Calculated properties

- tetragonal NbMoIr2Al4 [P-4m2, no. 115]: r2SCAN formation enthalpy -0.45 eV per atom